Formula  Space group  Case  Functional  Calculated band-gap energy [eV]  experiment
(110) zinc-blende ZnO surface  -  11.3 Å thick film  PBE0@PBE  3.44  bulk ZnO (zinc blende, F-43m): band gap = 3.27 eV
Al₂GaO₆Sc  R3, rhombohedral  -  GW (G₀W₀@PBE)  6.78  -